Simulation summary

Q: What does harmonic transition-state theory on r²SCAN+rVV10//rev-vdW-DF2 give for the (CH3)2NNH2* → N(CH3)2* + NH2* elementary step on ruthenium (0001) with 0.6 p-cymene molecules per square nanometre (1.59 nm² cell, cymene: p-cymene) (remark: the same calculation in rev-vdW-DF2 missed its lab check on clean surfaces' barriers; may be too fast, as any rise to the separated fragments isn't counted)?
A: The log10(k$_f$/s⁻¹) at 200 °C is 9.2, the log10(k$_f$/s⁻¹) at 300 °C is 9.9 and the log10(k$_f$/s⁻¹) at 400 °C is 10.4.

Q: What does harmonic transition-state theory on RPBE//rev-vdW-DF2 give for the reaction Rh(acac)(cod)* → Rh(cyclo[CH2CH2CHCHCH2CHCHCH])(acac)* + H* on Rh(211) (acac: acetylacetonate, cod: 1,5-cyclooctadiene)?
A: The log10(k$_f$/s⁻¹) at 200 °C is 8.9, the log10(k$_f$/s⁻¹) at 300 °C is 9.7, the log10(k$_f$/s⁻¹) at 400 °C is 10.2 and the log10 of the reactive sticking probability at 300 °C is -7.6.

Q: What does harmonic transition-state theory on RPBE//rev-vdW-DF2 give for the reaction TaH2(NH2)Cp2* → TaH2Cp2* + NH2* on N-terminated ε-TaN(10-11) (remark: the barrier may be too low, as DFT didn't follow the whole path)?
A: The log10(k$_f$/s⁻¹) at 200 °C is 8.2, the log10(k$_f$/s⁻¹) at 300 °C is 9.2 and the log10(k$_f$/s⁻¹) at 400 °C is 9.9.

Task: estimate the harmonic transition-state theory on rev-vdW-DF2 result for SiH$_3$Cl* dissociation to SiH$_3$* + Cl* over Si-terminated HfSi(210) (lattice constants b < c < a) (remark: this method missed its lab check on barriers; it probably has a faster way to split).
Answer: log10(k$_f$/s⁻¹) at 200 °C 12.5, log10(k$_f$/s⁻¹) at 300 °C 12.5, log10(k$_f$/s⁻¹) at 400 °C 12.6, common logarithm of the rate constant of the back reaction in s⁻¹ per site, at 300 °C and unit coverages 8.3 and log10 of the reactive sticking probability at 300 °C 0.0

Task: estimate the harmonic transition-state theory on r²SCAN+rVV10//rev-vdW-DF2 result for the reaction HfCpNCl* → HfCpCl* + N* on Hf/N-terminated HfN(100) (remark: the same calculation in rev-vdW-DF2 missed its lab check on barriers).
Answer: log10(k$_f$/s⁻¹) at 200 °C -15.7, log10(k$_f$/s⁻¹) at 300 °C -10.8, log10(k$_f$/s⁻¹) at 400 °C -7.3 and common logarithm of the rate constant of the back reaction in s⁻¹ per site, at 300 °C and unit coverages 7.1

Task: estimate the harmonic transition-state theory on r²SCAN+rVV10//rev-vdW-DF2 result for the dissociation of adsorbed HCOOH into adsorbed COOH and H on CO-precovered Mo(110) (7.1 CO per nm²) (1.12 nm² cell) (remark: the same calculation in rev-vdW-DF2 missed its lab check on clean surfaces' barriers; the barrier may be too high, as the path starts above the reactants' lowest state).
Answer: log10(k$_f$/s⁻¹) at 200 °C 8.1, log10(k$_f$/s⁻¹) at 300 °C 9.0, log10(k$_f$/s⁻¹) at 400 °C 9.7 and common logarithm of the rate constant of the back reaction in s⁻¹ per site, at 300 °C and unit coverages 4.3

Q: What does harmonic transition-state theory on RPBE//rev-vdW-DF2 give for bond scission in SiH$_4$* giving SiH$_3$* + H* on Si-terminated tetragonal WSi$_2$(112) after adsorption of an additional 7.2 Si atoms nm⁻² (1.24 nm² cell) (remark: the reactant is unbound in this method, so this means little)?
A: The log10(k$_f$/s⁻¹) at 200 °C is 2.0, the log10(k$_f$/s⁻¹) at 300 °C is 3.6 and the log10(k$_f$/s⁻¹) at 400 °C is 4.6.

Task: estimate the harmonic transition-state theory on r²SCAN+rVV10//rev-vdW-DF2 result for the CO* → C* + O* reaction on silicon-terminated NbSi$_2$(10$\bar{1}$2) precovered with 13.7 silicon atoms per nm² (1.53 nm² cell) (remark: the same calculation in rev-vdW-DF2 missed its lab check on clean surfaces' barriers; the surface itself rearranges; the layer has a lower arrangement that the search missed).
Answer: log10(k$_f$/s⁻¹) at 200 °C 3.8, log10(k$_f$/s⁻¹) at 300 °C 5.5 and log10(k$_f$/s⁻¹) at 400 °C 6.6

Q: What does harmonic transition-state theory on rev-vdW-DF2 give for H$_2$* → 2 H* on the Al-terminated (100) surface of NiAl (remark: this method missed its lab check on barriers)?
A: The log10(k$_f$/s⁻¹) at 200 °C is 8.2, the log10(k$_f$/s⁻¹) at 300 °C is 8.5, the log10(k$_f$/s⁻¹) at 400 °C is 8.7, the common logarithm of the rate constant of the back reaction in s⁻¹ per site, at 300 °C and unit coverages is 3.0 and the log10 of the reactive sticking probability at 300 °C is -2.7.

Q: What does harmonic transition-state theory on r²SCAN+rVV10//rev-vdW-DF2 give for cyclo[C(CH$_2$CH$_3$)(O)CHCCHCH]* + * → cyclo[C(CH$_2$CH$_3$)(O)CHCCCH]* + H* over Ir(100) (remark: the same calculation in rev-vdW-DF2 missed its lab check on barriers)?
A: The log10(k$_f$/s⁻¹) at 200 °C is 9.2, the log10(k$_f$/s⁻¹) at 300 °C is 9.9, the log10(k$_f$/s⁻¹) at 400 °C is 10.4 and the common logarithm of the rate constant of the back reaction in s⁻¹ per site, at 300 °C and unit coverages is 7.6.

Q: What does harmonic transition-state theory on r²SCAN+rVV10//rev-vdW-DF2 give for surface CHCCHCC splitting into CHCC and CHC, all adsorbed, on Al/Co-terminated CoAl(110) precovered with 6.6 O per nm² (0.91 nm² cell) (remark: the same calculation in rev-vdW-DF2 missed its lab check on clean surfaces' barriers; the layer rearranges into a higher form than its reference, and a lower one may exist; the energy of spin polarization is rev-vdW-DF2's; the barrier may be far too high, as the top wasn't joined to the reactant; no saddle, as the path falls straight to the products; the slab's lower magnetic state isn't used)?
A: The log10(k$_f$/s⁻¹) at 200 °C is -1.9, the log10(k$_f$/s⁻¹) at 300 °C is 0.8 and the log10(k$_f$/s⁻¹) at 400 °C is 2.8.

Task: estimate the harmonic transition-state theory on r²SCAN+rVV10//rev-vdW-DF2 result for Si$_3$H$_8$* → SiH$_3$SiHSiH$_3$* + H* on F-precovered, Si-terminated TaSi$_2$(10$\bar{1}$2) (15.7 F/nm²) (1.53 nm² cell) (remark: the same calculation in rev-vdW-DF2 missed its lab check on clean surfaces' barriers; the surface itself rearranges; the layer rearranges into a lower form than its reference; an adsorbed state may be short-lived; it may split as it lands; the layer has a lower arrangement that the search missed; counts from the reactant's rearranged layer; the top may be too high, as its layer is in a higher form than the reactant's; the search may have missed a lower arrangement of the layer; may include a further rebuilding of the surface).
Answer: log10(k$_f$/s⁻¹) at 200 °C -0.4, log10(k$_f$/s⁻¹) at 300 °C 1.7 and log10(k$_f$/s⁻¹) at 400 °C 3.3

Task: estimate the harmonic transition-state theory on rev-vdW-DF2 result for the reaction ScCp2Cl* → Sc(cyclo[CCHCHCHCH])CpCl* + H* on Al/Sc-terminated Al3Sc(111) precovered with 10.3 Sc per nm² (2.03 nm² cell) (remark: this method missed its lab check on clean surfaces' barriers; the program warned about an electronic state; an adsorbed state may be short-lived; it may split as it lands; the surface itself rearranges; may be too fast, as any rise to the separated fragments isn't counted).
Answer: log10(k$_f$/s⁻¹) at 200 °C 13.0, log10(k$_f$/s⁻¹) at 300 °C 13.1 and log10(k$_f$/s⁻¹) at 400 °C 13.1

Task: estimate the harmonic transition-state theory on optB88-vdW//rev-vdW-DF2 result for the breakup of surface-bound SiClI$_2$ into an adsorbed SiI$_2$ fragment and one chlorine adatom on the scandium/silicon-terminated (010) face of ScSi (c the shortest axis, b the longest) (remark: the same calculation in rev-vdW-DF2 missed its lab check on barriers; a reactant or product has no intact minimum; further bonds break past the saddle).
Answer: log10(k$_f$/s⁻¹) at 200 °C 8.3, log10(k$_f$/s⁻¹) at 300 °C 9.1 and log10(k$_f$/s⁻¹) at 400 °C 9.6

Q: What does harmonic transition-state theory on r²SCAN+rVV10//rev-vdW-DF2 give for the reaction TiCpCl2* → TiCpCl* + Cl* on Si/Ti-terminated C54-TiSi2(131) (axes a < b < c) (remark: the same calculation in rev-vdW-DF2 missed its lab check on barriers)?
A: The log10(k$_f$/s⁻¹) at 200 °C is 6.5, the log10(k$_f$/s⁻¹) at 300 °C is 7.6, the log10(k$_f$/s⁻¹) at 400 °C is 8.4 and the common logarithm of the rate constant of the back reaction in s⁻¹ per site, at 300 °C and unit coverages is 5.0.

Q: What does harmonic transition-state theory on r²SCAN+rVV10//rev-vdW-DF2 give for *CH$_2$CHCH$_2$ + *O → *CH$_2$CCH$_2$ + *OH on Pt(111) (remark: the same calculation in rev-vdW-DF2 missed its lab check on barriers)?
A: The common logarithm of the rate constant of the forward reaction in s⁻¹ per site, at 200 °C and unit coverages is -3.5, the common logarithm of the rate constant of the forward reaction in s⁻¹ per site, at 300 °C and unit coverages is -0.6, the common logarithm of the rate constant of the forward reaction in s⁻¹ per site, at 400 °C and unit coverages is 1.5 and the common logarithm of the rate constant of the back reaction in s⁻¹ per site, at 300 °C and unit coverages is 0.5.